Relaxed structures from a DFT study of these cases:
- Mo(CO)6 adsorbed on a full inhibitor layer of butanal (bound by butanal → C4H7O* + ½ H2; 5.6 per nm²) on bare TiN(100)
- the reaction Mo(CO)6 → Mo(CO)5* + CO* at a full inhibitor layer of butanal (bound by butanal → C4H7O* + ½ H2; 5.6 per nm²) on bare TiN(100)
- the reaction [C4H7O]* + Mo(CO)6 → [C4H7O]Mo(CO)5* + CO at a full inhibitor layer of butanal (bound by butanal → C4H7O* + ½ H2; 5.6 per nm²) on bare TiN(100)
- Mo(CO)6 adsorbed on a full inhibitor layer of butanal (bound by butanal → C4H7O* + ½ H2; 5.6 per nm²), less one molecule per cell, on bare TiN(100)
- the reaction Mo(CO)6 → Mo(CO)5* + CO* at a full inhibitor layer of butanal (bound by butanal → C4H7O* + ½ H2; 5.6 per nm²), less one molecule per cell, on bare TiN(100)
- the reaction [C4H7O]* + Mo(CO)6 → [C4H7O]Mo(CO)5* + CO at a full inhibitor layer of butanal (bound by butanal → C4H7O* + ½ H2; 5.6 per nm²), less one molecule per cell, on bare TiN(100)

They can include metastable forms and reference structures, such as a clean host or a free molecule. Learned potentials proposed many of the starting structures, and made any amorphous part.

A slab (C40H70N80O10Ti80), relaxed in r2SCAN+rVV10 with the first 80 atoms held:
280
Lattice="13.3585 0 0 0 13.3585 0 0 0 27.5" pbc="T T F"
N 0 0 6
N 6.679 0 6
Ti 4.676 0.668 6
Ti 11.355 0.668 6
N 2.672 1.336 6
N 9.351 1.336 6
Ti 0.668 2.004 6
Ti 7.347 2.004 6
N 5.343 2.672 6
N 12.023 2.672 6
Ti 3.34 3.34 6
Ti 10.019 3.34 6
N 1.336 4.008 6
N 8.015 4.008 6
Ti 6.011 4.676 6
Ti 12.691 4.676 6
N 4.008 5.343 6
N 10.687 5.343 6
Ti 2.004 6.011 6
Ti 8.683 6.011 6
N 0 6.679 6
N 6.679 6.679 6
Ti 4.676 7.347 6
Ti 11.355 7.347 6
N 2.672 8.015 6
N 9.351 8.015 6
Ti 0.668 8.683 6
Ti 7.347 8.683 6
N 5.343 9.351 6
N 12.023 9.351 6
Ti 3.34 10.019 6
Ti 10.019 10.019 6
N 1.336 10.687 6
N 8.015 10.687 6
Ti 6.011 11.355 6
Ti 12.691 11.355 6
N 4.008 12.023 6
N 10.687 12.023 6
Ti 2.004 12.691 6
Ti 8.683 12.691 6
Ti 0 0 8.112
Ti 6.679 0 8.112
N 4.676 0.668 8.112
N 11.355 0.668 8.112
Ti 2.672 1.336 8.112
Ti 9.351 1.336 8.112
N 0.668 2.004 8.112
N 7.347 2.004 8.112
Ti 5.343 2.672 8.112
Ti 12.023 2.672 8.112
N 3.34 3.34 8.112
N 10.019 3.34 8.112
Ti 1.336 4.008 8.112
Ti 8.015 4.008 8.112
N 6.011 4.676 8.112
N 12.691 4.676 8.112
Ti 4.008 5.343 8.112
Ti 10.687 5.343 8.112
N 2.004 6.011 8.112
N 8.683 6.011 8.112
Ti 0 6.679 8.112
Ti 6.679 6.679 8.112
N 4.676 7.347 8.112
N 11.355 7.347 8.112
Ti 2.672 8.015 8.112
Ti 9.351 8.015 8.112
N 0.668 8.683 8.112
N 7.347 8.683 8.112
Ti 5.343 9.351 8.112
Ti 12.023 9.351 8.112
N 3.34 10.019 8.112
N 10.019 10.019 8.112
Ti 1.336 10.687 8.112
Ti 8.015 10.687 8.112
N 6.011 11.355 8.112
N 12.691 11.355 8.112
Ti 4.008 12.023 8.112
Ti 10.687 12.023 8.112
N 2.004 12.691 8.112
N 8.683 12.691 8.112
Ti 4.669 0.649 10.223
Ti 11.363 0.662 10.226
N 2.674 1.341 10.23
Ti 0.665 1.985 10.225
Ti 7.352 2.024 10.217
N 5.34 2.663 10.246
N 12.02 2.677 10.23
Ti 3.349 3.361 10.217
Ti 10.001 3.352 10.217
N 1.326 3.999 10.246
Ti 6.013 4.66 10.223
Ti 12.675 4.712 10.212
Ti 2.011 5.99 10.219
Ti 8.718 6.018 10.228
N 6.691 6.683 10.244
Ti 4.68 7.35 10.214
Ti 11.35 7.358 10.241
N 2.666 8.021 10.239
Ti 0.627 8.669 10.213
Ti 7.356 8.718 10.226
Ti 3.377 10.044 10.207
Ti 10.025 9.988 10.237
N 1.338 10.677 10.238
Ti 6.001 11.328 10.219
Ti 12.685 11.368 10.23
N 10.68 12.015 10.241
Ti 1.993 12.691 10.221
Ti 8.677 12.674 10.225
N 6.678 13.357 10.241
N 9.351 1.333 10.251
N 8.014 4.018 10.265
N 4.013 5.347 10.261
N 10.687 5.352 10.266
N 0.001 6.682 10.273
N 9.35 8.015 10.278
N 5.348 9.344 10.267
N 12.02 9.354 10.278
N 8.02 10.69 10.271
N 4.007 12.026 10.263
N -0.001 13.356 10.262
Ti 6.671 0.007 12.217
Ti 2.664 1.326 12.211
Ti 12.028 2.649 12.205
Ti 6.668 6.677 12.213
Ti 2.685 8.003 12.207
Ti 1.339 10.694 12.21
Ti 10.689 12.045 12.226
N 4.672 0.68 12.332
N 11.347 0.674 12.349
Ti 9.327 1.339 12.322
N 7.326 1.985 12.301
Ti 5.342 2.68 12.303
N 3.314 3.326 12.293
N 10.039 3.338 12.266
Ti 1.335 4.003 12.293
N 6.037 4.681 12.308
N 12.678 4.657 12.251
N 2.04 6.01 12.295
N 8.672 6.015 12.323
N 4.672 7.336 12.309
N 11.372 7.356 12.316
N 0.695 8.683 12.316
N 7.34 8.677 12.293
N 3.32 10.012 12.301
N 10.023 10.036 12.332
N 5.999 11.368 12.303
N 12.696 11.363 12.323
N 2.001 12.689 12.307
N 8.684 12.711 12.321
N 0.666 1.997 12.35
Ti 8.011 4.009 12.438
Ti 4.002 5.342 12.454
Ti 10.705 5.339 12.536
Ti 0.01 6.681 12.457
Ti 5.332 9.353 12.535
Ti 8.012 10.699 12.533
Ti 4.008 12.035 12.532
Ti 0.007 0.01 12.573
Ti 9.339 8.025 12.569
Ti 12.045 9.355 12.566
O 8.176 3.658 14.346
O 4.196 5.061 14.341
O 0.236 6.298 14.301
O 5.314 9.198 14.349
O 10.731 5.313 14.365
O 9.261 8.11 14.403
O 12.221 9.306 14.393
O 7.897 10.867 14.353
O 3.914 12.059 14.356
O 0.007 13.275 14.425
H 3.752 2.462 14.642
C 9.089 2.785 14.698
H 12.868 3.797 14.719
C 0.956 5.314 14.796
H 7.988 0.966 14.868
C 8.967 1.438 14.868
C 4.735 2.81 14.942
H 10.083 3.201 14.876
C 0.551 4.023 14.941
C 4.987 4.146 14.86
H 12.759 11.396 15.008
H 1.969 5.581 15.116
H 6.08 11.494 15.073
H 11.057 1.082 15.201
H 1.339 2.06 15.296
H 5.936 4.517 15.264
C 7.144 11.424 15.306
C 5.449 8.412 15.42
H 10.012 9.748 15.366
C 12.991 12.399 15.371
H 10.058 13.022 15.411
H 5.592 0.923 15.528
C 12.567 8.577 15.459
C 9.459 8.821 15.512
C 3.242 12.296 15.479
H 2.614 13.193 15.469
C 10.092 0.743 15.592
C 10.215 5.468 15.583
H 9.283 6.025 15.607
H 3.426 7.955 15.557
H 11.88 7.762 15.685
C 1.317 3.046 15.778
H 6.472 8.34 15.793
C 5.482 1.944 15.912
H 2.348 3.392 15.878
C 4.412 7.787 15.992
H 1.009 9.562 15.957
H 6.488 2.345 16.067
C 0.315 8.754 16.191
H 3.917 10.608 16.508
C 7.638 11.852 16.474
H 11.685 4.376 16.583
C 3.302 11.505 16.557
C 10.755 4.928 16.684
C 9.054 8.456 16.735
H 8.701 11.736 16.662
C 12.86 12.715 16.663
H 4.003 5.918 16.885
H 6.517 6.147 16.925
H 1.537 7.181 16.939
H 8.501 7.532 16.863
H 13.092 0.371 16.974
C 10.024 1.044 17.091
H 3.723 1.477 17.106
H 13.02 2.57 17.113
C 4.717 1.91 17.242
H 10.117 2.121 17.247
C 0.702 2.903 17.172
C 4.482 6.868 17.165
C 0.671 7.774 17.265
H 5.755 12.442 17.255
H 13.206 7.058 17.365
H 9.069 0.731 17.514
H 12.599 10.749 17.468
C 6.813 12.505 17.529
H 7.054 0.217 17.561
H 10.821 0.55 17.644
H 4.59 2.925 17.626
H 9.837 10.196 17.645
H 11.197 11.774 17.595
H 0.714 3.863 17.694
C 5.881 6.591 17.697
C 12.292 11.777 17.687
H 2.076 12.769 17.741
H 1.253 2.175 17.774
C 2.544 11.782 17.809
H 1.715 11.07 17.891
H 5.236 1.318 17.996
C 10.126 4.978 18.039
H 3.857 7.27 17.975
H 6.366 7.51 18.036
C 9.378 9.254 17.953
H 9.417 5.81 18.087
H 9.529 4.07 18.204
H 11.24 8.244 18.405
H 5.844 5.898 18.54
H 8.457 9.52 18.484
C 1.003 8.392 18.623
H 1.891 9.025 18.558
C 10.322 8.536 18.918
C 7.039 11.926 18.924
H 11.782 5.967 19.045
H 0.18 9.008 18.992
H 6.696 10.892 18.978
H 3.915 10.722 19.118
C 3.402 11.686 19.068
C 12.634 12.152 19.125
H 4.165 12.465 19.081
H 11.815 4.206 19.151
C 11.157 5.079 19.16
H 8.101 11.941 19.183
H 9.863 7.633 19.326
H 0.349 12.11 19.31
H 1.204 7.615 19.365
H 12.301 13.168 19.353
H 6.502 12.501 19.681
H 10.587 9.182 19.759
H 12.145 11.478 19.831
H 2.794 11.79 19.97
H 10.679 5.127 20.14

A slab (C46H70MoN80O16Ti80), relaxed in r2SCAN+rVV10 with the first 80 atoms held:
293
Lattice="13.3585 0 0 0 13.3585 0 0 0 32.5" pbc="T T F"
N 0 0 6
N 6.679 0 6
Ti 4.676 0.668 6
Ti 11.355 0.668 6
N 2.672 1.336 6
N 9.351 1.336 6
Ti 0.668 2.004 6
Ti 7.347 2.004 6
N 5.343 2.672 6
N 12.023 2.672 6
Ti 3.34 3.34 6
Ti 10.019 3.34 6
N 1.336 4.008 6
N 8.015 4.008 6
Ti 6.011 4.676 6
Ti 12.691 4.676 6
N 4.008 5.343 6
N 10.687 5.343 6
Ti 2.004 6.011 6
Ti 8.683 6.011 6
N 0 6.679 6
N 6.679 6.679 6
Ti 4.676 7.347 6
Ti 11.355 7.347 6
N 2.672 8.015 6
N 9.351 8.015 6
Ti 0.668 8.683 6
Ti 7.347 8.683 6
N 5.343 9.351 6
N 12.023 9.351 6
Ti 3.34 10.019 6
Ti 10.019 10.019 6
N 1.336 10.687 6
N 8.015 10.687 6
Ti 6.011 11.355 6
Ti 12.691 11.355 6
N 4.008 12.023 6
N 10.687 12.023 6
Ti 2.004 12.691 6
Ti 8.683 12.691 6
Ti 0 0 8.112
Ti 6.679 0 8.112
N 4.676 0.668 8.112
N 11.355 0.668 8.112
Ti 2.672 1.336 8.112
Ti 9.351 1.336 8.112
N 0.668 2.004 8.112
N 7.347 2.004 8.112
Ti 5.343 2.672 8.112
Ti 12.023 2.672 8.112
N 3.34 3.34 8.112
N 10.019 3.34 8.112
Ti 1.336 4.008 8.112
Ti 8.015 4.008 8.112
N 6.011 4.676 8.112
N 12.691 4.676 8.112
Ti 4.008 5.343 8.112
Ti 10.687 5.343 8.112
N 2.004 6.011 8.112
N 8.683 6.011 8.112
Ti 0 6.679 8.112
Ti 6.679 6.679 8.112
N 4.676 7.347 8.112
N 11.355 7.347 8.112
Ti 2.672 8.015 8.112
Ti 9.351 8.015 8.112
N 0.668 8.683 8.112
N 7.347 8.683 8.112
Ti 5.343 9.351 8.112
Ti 12.023 9.351 8.112
N 3.34 10.019 8.112
N 10.019 10.019 8.112
Ti 1.336 10.687 8.112
Ti 8.015 10.687 8.112
N 6.011 11.355 8.112
N 12.691 11.355 8.112
Ti 4.008 12.023 8.112
Ti 10.687 12.023 8.112
N 2.004 12.691 8.112
N 8.683 12.691 8.112
Ti 4.669 0.645 10.217
Ti 11.362 0.66 10.22
N 2.672 1.337 10.228
Ti 0.665 1.982 10.22
Ti 7.354 2.021 10.209
N 5.339 2.665 10.228
N 12.021 2.676 10.224
Ti 3.344 3.357 10.213
Ti 10.002 3.353 10.211
N 1.328 4.002 10.242
Ti 6.016 4.672 10.238
Ti 12.68 4.71 10.203
Ti 2.015 6.004 10.232
Ti 8.705 6.029 10.233
N 6.688 6.687 10.244
Ti 4.683 7.356 10.248
Ti 11.351 7.362 10.235
N 2.671 8.019 10.249
Ti 0.641 8.668 10.223
Ti 3.379 10.027 10.227
Ti 10.015 9.988 10.237
N 1.341 10.675 10.239
Ti 6.004 11.322 10.23
Ti 12.683 11.36 10.226
N 10.68 12.013 10.24
Ti 1.997 12.685 10.221
Ti 8.675 12.671 10.228
N 6.678 13.353 10.237
N 9.354 1.332 10.252
N 8.014 4.019 10.257
N 4.013 5.349 10.268
N 10.686 5.353 10.256
N 0.002 6.683 10.269
N 9.348 8.017 10.279
Ti 7.35 8.713 10.251
N 5.349 9.344 10.283
N 12.02 9.353 10.271
N 8.018 10.69 10.279
N 4.008 12.019 10.265
N 0 13.352 10.261
Ti 6.671 0.013 12.213
Ti 2.664 1.332 12.21
Ti 12.033 2.651 12.198
N 12.677 4.66 12.223
Ti 1.333 10.689 12.211
Ti 10.688 12.041 12.223
N 4.672 0.674 12.299
N 11.348 0.672 12.339
Ti 9.351 1.341 12.323
N 0.663 1.991 12.342
N 7.335 1.984 12.279
Ti 5.318 2.68 12.284
N 3.306 3.325 12.292
N 10.044 3.336 12.262
Ti 1.329 4.001 12.293
N 6.03 4.678 12.315
N 2.033 5.997 12.3
N 8.686 6.009 12.293
Ti 6.667 6.68 12.271
N 4.675 7.337 12.347
N 11.373 7.359 12.304
Ti 2.687 7.992 12.275
N 0.679 8.684 12.317
N 7.345 8.701 12.314
N 3.323 10.022 12.319
N 10.022 10.033 12.323
N 6.01 11.378 12.323
N 12.692 11.356 12.314
N 2 12.686 12.306
N 8.686 12.715 12.326
Ti 8.012 4.002 12.399
Ti 4.005 5.3 12.394
Ti 0.004 6.684 12.435
Ti 13.357 0.006 12.547
Ti 10.703 5.334 12.509
Ti 3.999 12.037 12.547
Ti 9.354 8.016 12.586
Ti 5.337 9.369 12.604
Ti 12.035 9.356 12.57
Ti 8.022 10.712 12.587
O 8.167 3.659 14.325
O 10.754 5.332 14.324
O 0.201 6.278 14.292
O 9.31 8.006 14.404
O 12.159 9.325 14.4
O 5.286 9.425 14.419
O 8.049 10.9 14.414
O 3.885 12.21 14.38
O 13.32 13.243 14.398
H 6.686 1.729 14.534
O 4.165 4.849 14.491
O 6.719 6.759 14.507
H 12.736 3.768 14.611
O 2.674 7.882 14.595
C 9.131 2.866 14.716
C 5.034 3.843 14.685
C 0.869 5.241 14.739
H 8.286 0.888 14.847
H 3.709 2.191 14.79
C 4.743 2.523 14.768
C 0.428 3.956 14.832
H 6.079 4.131 14.797
C 9.171 1.512 14.878
H 5.482 0.544 15.023
H 10.068 3.371 14.951
H 12.675 11.392 15.035
H 2.157 13.122 15.024
H 1.88 5.441 15.104
H 11.29 1.225 15.194
C 5.826 1.567 15.181
H 1.166 1.976 15.259
C 5.93 6.65 15.347
C 3.175 12.854 15.316
C 3.25 7.297 15.409
C 12.948 12.394 15.369
C 12.5 8.61 15.479
C 7.646 11.496 15.539
H 6.605 11.831 15.526
C 10.37 5.479 15.589
H 11.904 7.71 15.623
C 9.305 8.527 15.63
H 3.125 10.111 15.607
C 10.338 0.998 15.686
C 1.119 2.97 15.72
H 9.292 5.546 15.724
H 9.907 9.428 15.727
C 5.133 9.64 15.73
H 10.29 13.268 15.744
H 2.146 3.301 15.902
H 0.724 9.819 16.16
C 0.138 8.915 16.317
H 6.043 9.487 16.308
C 3.962 9.983 16.284
H 12.279 5.445 16.417
Mo 4.417 6.036 16.506
C 3.662 13.159 16.524
C 6.292 1.786 16.613
C 11.218 5.521 16.623
H 8.061 7.116 16.563
H 9.436 11.291 16.6
C 8.411 11.653 16.631
H 6.849 2.718 16.678
C 8.637 8.026 16.678
C 12.873 12.765 16.651
H 12.687 2.526 16.842
H 4.672 12.84 16.762
H 13.131 0.433 16.888
H 6.957 0.988 16.926
H 10.574 2.678 17.035
C 0.336 2.891 17.031
C 10.33 1.615 17.09
H 3.12 1.687 17.344
H 5.454 1.835 17.311
H 13.337 7.06 17.328
H 1.857 0.477 17.396
H 1.583 7.762 17.363
C 0.514 8.007 17.442
C 2.931 0.62 17.536
H 9.339 1.554 17.541
H 0.241 3.878 17.476
H 12.321 10.875 17.474
C 5.751 4.917 17.581
C 2.924 5.203 17.652
C 3.671 10.184 17.734
H 11.045 1.135 17.763
H 0.811 2.24 17.765
H 2.919 10.978 17.807
C 12.353 11.928 17.77
H 6.892 12.525 17.831
H 8.421 0.001 17.868
H 7.702 9.428 17.927
C 7.971 12.364 17.871
C 10.777 5.777 18.022
C 8.54 8.724 17.995
H 11.313 12.218 17.98
H 9.699 5.609 18.098
C 4.664 7.131 18.109
H 3.167 9.29 18.124
H 10.929 6.844 18.241
H 9.423 9.35 18.152
O 6.526 4.494 18.311
H 5.239 11.519 18.382
O 2.197 4.838 18.458
H 5.673 9.817 18.512
C 4.856 10.529 18.622
C 0.256 8.572 18.839
H 11.388 3.89 18.924
H 0.846 11.814 18.896
C 3.317 0.331 18.983
H 7.514 7.098 19.007
H 12.553 8.788 18.979
H 0.807 9.5 18.996
C 13.166 12.114 19.049
H 4.389 0.478 19.139
C 11.516 4.963 19.081
H 12.587 5.177 19.063
O 4.815 7.625 19.141
C 8.296 7.833 19.21
C 8.342 11.736 19.215
H 9.402 11.473 19.252
H 3.081 12.665 19.27
H 7.765 10.838 19.428
H 13.171 13.165 19.352
H 9.19 7.293 19.514
H 0.566 7.862 19.609
H 2.788 1.001 19.664
H 4.567 10.525 19.675
H 12.76 11.527 19.874
H 8.151 12.452 20.017
H 11.147 5.205 20.08
H 7.963 8.432 20.06
O 4.516 7.593 23.859
C 4.885 8.136 24.773

A slab (C45H70MoN80O15Ti80), relaxed in r2SCAN+rVV10 with the first 80 atoms held:
291
Lattice="13.3585 0 0 0 13.3585 0 0 0 32.5" pbc="T T F"
N 0 0 6
N 6.679 0 6
Ti 4.676 0.668 6
Ti 11.355 0.668 6
N 2.672 1.336 6
N 9.351 1.336 6
Ti 0.668 2.004 6
Ti 7.347 2.004 6
N 5.343 2.672 6
N 12.023 2.672 6
Ti 3.34 3.34 6
Ti 10.019 3.34 6
N 1.336 4.008 6
N 8.015 4.008 6
Ti 6.011 4.676 6
Ti 12.691 4.676 6
N 4.008 5.343 6
N 10.687 5.343 6
Ti 2.004 6.011 6
Ti 8.683 6.011 6
N 0 6.679 6
N 6.679 6.679 6
Ti 4.676 7.347 6
Ti 11.355 7.347 6
N 2.672 8.015 6
N 9.351 8.015 6
Ti 0.668 8.683 6
Ti 7.347 8.683 6
N 5.343 9.351 6
N 12.023 9.351 6
Ti 3.34 10.019 6
Ti 10.019 10.019 6
N 1.336 10.687 6
N 8.015 10.687 6
Ti 6.011 11.355 6
Ti 12.691 11.355 6
N 4.008 12.023 6
N 10.687 12.023 6
Ti 2.004 12.691 6
Ti 8.683 12.691 6
Ti 0 0 8.112
Ti 6.679 0 8.112
N 4.676 0.668 8.112
N 11.355 0.668 8.112
Ti 2.672 1.336 8.112
Ti 9.351 1.336 8.112
N 0.668 2.004 8.112
N 7.347 2.004 8.112
Ti 5.343 2.672 8.112
Ti 12.023 2.672 8.112
N 3.34 3.34 8.112
N 10.019 3.34 8.112
Ti 1.336 4.008 8.112
Ti 8.015 4.008 8.112
N 6.011 4.676 8.112
N 12.691 4.676 8.112
Ti 4.008 5.343 8.112
Ti 10.687 5.343 8.112
N 2.004 6.011 8.112
N 8.683 6.011 8.112
Ti 0 6.679 8.112
Ti 6.679 6.679 8.112
N 4.676 7.347 8.112
N 11.355 7.347 8.112
Ti 2.672 8.015 8.112
Ti 9.351 8.015 8.112
N 0.668 8.683 8.112
N 7.347 8.683 8.112
Ti 5.343 9.351 8.112
Ti 12.023 9.351 8.112
N 3.34 10.019 8.112
N 10.019 10.019 8.112
Ti 1.336 10.687 8.112
Ti 8.015 10.687 8.112
N 6.011 11.355 8.112
N 12.691 11.355 8.112
Ti 4.008 12.023 8.112
Ti 10.687 12.023 8.112
N 2.004 12.691 8.112
N 8.683 12.691 8.112
Ti 4.668 0.645 10.217
Ti 11.362 0.66 10.22
N 2.672 1.336 10.228
Ti 0.665 1.982 10.22
Ti 7.354 2.021 10.209
N 5.339 2.665 10.228
N 12.021 2.676 10.224
Ti 3.344 3.357 10.213
Ti 10.002 3.352 10.211
N 1.328 4.002 10.242
Ti 6.016 4.672 10.238
Ti 12.68 4.71 10.203
Ti 2.015 6.004 10.232
Ti 8.705 6.029 10.233
N 6.688 6.687 10.244
Ti 4.683 7.356 10.248
Ti 11.351 7.362 10.235
N 2.671 8.019 10.249
Ti 0.642 8.668 10.223
Ti 3.378 10.027 10.227
Ti 10.014 9.988 10.237
N 1.341 10.674 10.239
Ti 6.004 11.321 10.231
Ti 12.684 11.36 10.226
N 10.68 12.013 10.24
Ti 1.997 12.685 10.221
Ti 8.675 12.671 10.228
N 6.678 13.353 10.237
N 9.354 1.332 10.252
N 8.014 4.019 10.257
N 4.013 5.349 10.268
N 10.686 5.353 10.256
N 0.002 6.683 10.269
N 9.347 8.017 10.279
Ti 7.35 8.713 10.252
N 5.349 9.344 10.284
N 12.02 9.353 10.271
N 8.018 10.689 10.279
N 4.008 12.019 10.265
N 0 13.352 10.261
Ti 6.671 0.013 12.213
Ti 2.664 1.332 12.21
Ti 12.033 2.651 12.198
N 12.677 4.659 12.223
Ti 1.333 10.689 12.211
Ti 10.688 12.04 12.223
N 4.672 0.674 12.298
N 11.348 0.672 12.339
Ti 9.352 1.341 12.323
N 0.663 1.991 12.342
N 7.335 1.984 12.278
Ti 5.318 2.68 12.284
N 3.306 3.325 12.292
N 10.045 3.336 12.262
Ti 1.329 4.001 12.294
N 6.03 4.678 12.315
N 2.033 5.997 12.3
N 8.685 6.009 12.293
Ti 6.667 6.68 12.271
N 4.675 7.337 12.347
N 11.373 7.359 12.304
Ti 2.687 7.992 12.276
N 0.679 8.684 12.317
N 7.345 8.7 12.315
N 3.323 10.022 12.319
N 10.022 10.033 12.323
N 6.01 11.378 12.323
N 12.692 11.355 12.314
N 2 12.686 12.306
N 8.686 12.715 12.325
Ti 8.012 4.002 12.399
Ti 4.005 5.3 12.394
Ti 0.004 6.683 12.435
Ti 13.356 0.006 12.548
Ti 10.703 5.334 12.51
Ti 3.998 12.037 12.547
Ti 9.354 8.016 12.586
Ti 5.338 9.369 12.604
Ti 12.035 9.356 12.57
Ti 8.022 10.712 12.588
O 8.168 3.658 14.325
O 10.754 5.332 14.324
O 0.201 6.277 14.291
O 9.31 8.007 14.404
O 12.159 9.325 14.399
O 5.286 9.424 14.419
O 8.048 10.901 14.414
O 3.884 12.211 14.38
O 13.321 13.241 14.398
H 6.688 1.729 14.531
O 4.163 4.847 14.492
O 6.716 6.756 14.51
H 12.738 3.766 14.612
O 2.675 7.882 14.595
C 9.132 2.865 14.716
C 5.033 3.842 14.685
C 0.87 5.24 14.737
H 8.288 0.885 14.84
H 3.711 2.187 14.79
C 4.744 2.521 14.769
C 0.43 3.955 14.831
H 6.078 4.131 14.797
C 9.173 1.51 14.875
H 5.487 0.544 15.026
H 10.068 3.37 14.955
H 12.667 11.393 15.033
H 2.159 13.124 15.028
H 1.882 5.441 15.1
H 11.292 1.221 15.19
C 5.83 1.567 15.18
H 1.175 1.977 15.255
C 3.177 12.855 15.318
C 5.929 6.644 15.352
C 3.251 7.297 15.409
C 12.946 12.393 15.368
C 12.5 8.61 15.478
C 7.644 11.497 15.539
H 6.603 11.834 15.524
C 10.369 5.479 15.589
H 11.905 7.709 15.622
C 9.306 8.529 15.63
H 3.125 10.113 15.608
C 10.34 0.995 15.683
C 1.122 2.969 15.719
H 9.291 5.546 15.723
H 9.909 9.429 15.726
C 5.132 9.639 15.73
H 10.29 13.265 15.74
H 2.148 3.305 15.904
H 0.723 9.821 16.16
C 0.138 8.916 16.316
H 6.042 9.483 16.308
C 3.963 9.984 16.284
H 12.278 5.444 16.419
Mo 4.411 6.033 16.51
C 3.666 13.158 16.526
C 6.3 1.79 16.61
C 11.216 5.52 16.623
H 8.063 7.117 16.561
H 9.432 11.29 16.603
C 8.408 11.654 16.632
H 6.847 2.728 16.672
C 8.639 8.027 16.678
C 12.877 12.761 16.652
H 12.691 2.51 16.833
H 4.678 12.838 16.761
H 13.143 0.427 16.89
H 6.977 1 16.918
H 10.579 2.675 17.033
C 0.336 2.884 17.027
C 10.334 1.612 17.087
H 3.128 1.686 17.349
H 5.467 1.828 17.313
H 13.339 7.06 17.325
H 1.865 0.476 17.405
H 1.584 7.764 17.361
C 0.515 8.007 17.441
C 2.939 0.619 17.541
H 9.343 1.551 17.539
H 0.23 3.869 17.472
H 12.322 10.872 17.476
C 5.726 4.902 17.597
C 2.903 5.217 17.646
C 3.673 10.185 17.734
H 11.049 1.131 17.758
H 0.814 2.235 17.762
H 2.927 10.985 17.809
C 12.356 11.925 17.771
H 6.889 12.533 17.828
H 8.423 0.001 17.869
H 7.71 9.435 17.926
C 7.968 12.366 17.871
C 10.775 5.775 18.023
C 8.541 8.723 17.996
H 11.316 12.218 17.981
H 9.697 5.608 18.098
C 4.65 7.123 18.117
H 3.162 9.294 18.122
H 10.926 6.842 18.244
H 9.429 9.342 18.159
O 6.483 4.467 18.34
O 2.164 4.867 18.447
H 5.252 11.507 18.382
H 5.672 9.801 18.511
C 4.861 10.519 18.622
C 0.256 8.569 18.838
H 11.384 3.887 18.922
H 0.849 11.809 18.897
C 3.331 0.329 18.986
H 7.498 7.102 18.994
H 12.552 8.784 18.978
H 0.806 9.498 18.998
C 13.17 12.111 19.049
H 4.405 0.473 19.136
C 11.512 4.959 19.081
H 12.584 5.173 19.064
O 4.796 7.617 19.15
C 8.284 7.83 19.206
C 8.333 11.736 19.216
H 9.392 11.471 19.255
H 3.093 12.663 19.274
H 7.754 10.839 19.427
H 13.176 13.162 19.352
H 9.172 7.282 19.514
H 0.565 7.858 19.608
H 2.808 1 19.67
H 4.573 10.517 19.675
H 12.762 11.525 19.875
H 8.141 12.452 20.017
H 11.144 5.2 20.08
H 7.95 8.428 20.057
